Calculated properties

dissociative splitting of O2(ads) to 2 O(ads) over Si-terminated NbSi2 (10-12)
functional: r2SCAN+rVV10//rev-vdW-DF2
remark: the same calculation in rev-vdW-DF2 missed its lab check; it probably has a faster way to split; no saddle, as the path falls straight to the products
peak energy of the proposed reaction pathway with respect to the adsorbed reactant: 0.06 eV
E_max of the proposed path vs. gas-phase reactant: -2.57 eV